Calculated properties

crystal; space group; case; method; result; measured
Co4CuSe8; #216; +1% biaxial strain in (111), no Poisson relaxation; GAM; "DOS near EF (about ±0.4 eV) 0.733 states/eV per atom; E_strained − E_unstrained 1.139 meV/atom; direction-averaged in-plane stress σip (positive for tension) 1.058 GPa"; -
MnZn; #123; spin-parallel state; DFT (r2SCAN); "DOS near EF (about ±0.4 eV) 0.485 states/eV per atom; near-EF spin polarization -33.68 %; largest on-site spin moment 3.712 μB"; Mn0.50Zn0.50 (alloy, β1, CsCl type, Pm-3m): ordered moment 3.4 μB (for Mn, canted, total Mn moment, neutron diffraction)
Ti8Fe6IrPt; I4/mmm; -; DFT (PBEsol); "DOS near EF (about ±0.4 eV) 0.765 states/eV per atom; Hill shear modulus 79.86 GPa; Young's modulus (Voigt–Reuss–Hill average) 213.1 GPa; elastic modulus C11 308.0 GPa; elastic modulus C12 169.8 GPa; elastic modulus C13 164.8 GPa"; -
MgIn2ZnSn2; #72; -; r2SCAN+D3(BJ); DOS near EF (about ±0.4 eV) 0.345 states/eV per atom; -
MnCoB2; #26; 6 GPa; PBEsol+SOC; "DOS near EF (about ±0.4 eV) 0.746 states/eV per atom; largest on-site spin moment 1.676 μB; maximum absolute m_orb over all atomic sites 0.025 μB"; -
Y3Sc2SiTe5; #12; +1.6% biaxial strain in (010), no Poisson relaxation; N12; DOS near EF (about ±0.4 eV) 0.340 states/eV per atom; -
Pd10InHgSe2; I4/mmm; -; hybrid DFT (HSE06); DOS near EF (about ±0.4 eV) 0.231 states/eV per atom; -
ordered Ta0.5Nb0.5O2; #31; -; DFT (LDA); DOS near EF (about ±0.4 eV) 0.436 states/eV per atom; -